RPBE ΔSCF on r²SCAN+rVV10 geometries gives a surface Pt atom (bonded to 9 Pt, and to 2 C of the adsorbate; 0.1 Å above the adsorbate-free surface's top heavy atom; one of 2 alike) beside intact adsorbed pyridine on bare Pt(111) (coverage 0.94 per nm²) (remark: its lab check passed, but had no case like this) a BE(Pt 4f7/2) relative to the Fermi edge with single-line experimental calibration of 71.55 eV and an EB(Pt 4f7/2) − EB(substrate Pt 4f7/2) of 0.49 eV.